Simulation summary

LDA run on NbPd2Al3 (space group P4/mmm), Mn substituting for Nb, 1 in 4 finished: N(E) within ~0.4 eV of E_F = 0.398 states/eV per atom, near-E_F spin polarization = -0.99 %, M_tot per cell = 2.821 Bohr magnetons, maximum local spin moment = 3.067 Bohr magnetons
PBEsol run on GeHf₆Sn₂, slab cut parallel to the (101̄0) plane, about 13 Å thick (on the ordered crystal's own axes), with In for the outermost Sn finished: average nearest-neighbor distance = 2.795 Å, z_max − z_min of the atomic positions = 11.32 Å, minimum distance d_min from a substitution site to any atom in the rest of the slab = 2.941 Å